Formula; Symmetry; Case; Theory; Remark; Result
tetragonal Rb3Br2Cl; I4/mmm; -; DFT-HSE06; -; calculated min. direct gap 5.64 eV
orthorhombic Ti5In2O2; Imma; -; DFT-r2SCAN; the magnetic order is undecided; net spin moment 0.00 μB/atom
tetragonal AgCu2AsS4; I-42m; fluorine interstitial defect; r2SCAN, against HSE06's band edges; -; "acceptor energy level EA measured from the top of the valence band 0.37 eV; ionization energy of the deepest defect level, measured from the nearer band edge 0.37 eV"
Mg2ZrSn(SO4)6; R3; -; r2SCANh; -; calculated energy gap 5.46 eV
rhombohedral Ag6ScF12; R-3; -; r2SCAN+rVV10; -; heat of formation -1.90 eV per atom
beta-trilithium vanadate; -; -; DFT-r2SCAN; -; heat of formation -2.56 eV per atom
monoclinic BaZnIn; C2/m; -; DFT-r2SCAN; -; net spin moment 0.00 μB/atom
hexagonal HfFe3; P63/mmc; -; DFT-r2SCAN; -; "mass density 10.28 g/cm³; decomposition energy ΔEd (compound minus competing phases) 41 meV per atom; cohesive energy per atom 5.24 eV per atom; electronic DOS g(EF) 0.47 per eV per atom"
tetragonal Rb3W2N5; I41; -; DFT-r2SCAN; -; "G 16 GPa; Young's modulus 42 GPa"
sarabauite (CaSb10O10S6); -; -; DFT-HSE06; -; net spin moment 0.00 μB/atom
HfZr4O; C2/c; (301) surface; r2SCAN+rVV10; -; γ_surf 2.11 J/m^2
tetragonal Fe11Co5; P4/mmm; -; DFT-r2SCAN; -; "elongation of the equilibrium morphology 1; Wulff shape flatness 1.001; mean specific surface energy of the Wulff polyhedron 2.77 J/m^2; formation energy of a 5 nm nanoparticle 0.091 eV per atom; Wulff shape sphericity Ψ 0.97"
tetragonal Cu3BeSe4; I-42m; -; DFT-r2SCAN; -; heat of formation -0.35 eV per atom
MgHfN2; I41/amd; -; HSEsol; without LO-TO splitting; highest-frequency Γ mode without LO–TO splitting 588 cm^-1
Li4OCl2; I4/mmm; -; TDDFT on the F centre (PBE0, in an embedded cluster); -; "mean F-center absorption energy (TDDFT) 3.48 eV; F-centre excitation energy (lowest band component, TD-DFT) 3.46 eV; splitting of the F-center band components at the TD-DFT level 0.07 eV"
trigonal Nd6Ge3S14; P3; -; r2SCAN+rVV10; -; volume 22.6 Å^3/atom
tetragonal Ag2MgGeO4; I-4; -; G₀W₀@r2SCAN (with r2SCAN's spin-orbit coupling added); -; "calculated lowest direct G₀W₀ quasiparticle gap including SOC 2.46 eV; calculated ΔEg (direct minus fundamental, SOC-corrected G0W0) 0.19 eV"
hexagonal ZrBeB; P-6m2; -; DFT-r2SCAN; -; K0 177 GPa
monoclinic BiSb7Te12; C2/m; oxygen interstitial defect; a hydrogen-like model (on r2SCAN+rVV10's band mass); a hydrogen-like estimate; "acceptor energy level EA measured from the top of the valence band 0.00 eV; ionization energy of the deepest defect level, measured from the nearer band edge 0.00 eV"
CdBeS2; Pna21; -; DFT-r2SCAN; -; ion-clamped dielectric constant (r²SCAN) 5.32
tetragonal BiScO4; I41md; -; r2SCAN+rVV10; -; net spin moment 0.00 μB/atom
Ag8Mg3Ga4TaF28; P1; -; DFT-HSE06; -; calculated energy gap 1.75 eV
SrMg6Al2; R-3m; (0001) surface; r2SCAN+rVV10; -; E_vac − EF 4.03 eV
orthorhombic Nd4O4S3; Amm2; -; r2SCAN+rVV10; -; volume 18.8 Å^3/atom
rhombohedral CaNi4O8; R-3m; -; DFT-r2SCAN; -; "largest local moment 1.66 μB; net magnetization 0.00 T; magnetic energy difference ΔE = E_other − EFM (lowest-energy other order) -5 meV per magnetic atom"
Hf6Ni16Ge7; Fm-3m; -; DFT-r2SCAN; -; "G 96 GPa; Young's modulus 248 GPa"
Al2SiTe; I-42d; pair: Si Te; a learned potential; -; "energy cost of the most favorable two-atom site exchange from a machine learning interatomic potential, in cells relaxed by that potential and not by DFT 0.83 eV; E(lowest other ordering) − E(crystal) from an ML potential (ML-relaxed cells without DFT relaxation, smallest cells only unless clearly negative in another) 8 meV per atom"
tetragonal AgCd2GaO4(110); I-42m; -; DFT-r2SCAN; -; γ_surf 0.98 J/m^2
Ti2AgBe2; P4/mbm; (221) surface; DFT-r2SCAN; -; γ_surf 2.34 J/m^2
tetragonal Cd2OS; I-42d; missing cadmium atom; a hydrogen-like model (on r2SCAN's band mass); a hydrogen-like estimate; distance of the deepest charge transition level from the closer band edge, calculated with HSE06 0.24 eV
hexagonal HfNiAl; P-62m; -; r2SCAN+rVV10; -; net spin moment 0.00 μB/atom
Zr3In; Pm-3m; -; DFT-r2SCAN; -; "mass density 7.25 g/cm³; cohesive energy per atom 5.17 eV per atom; electronic DOS g(EF) 0.705 per eV per atom"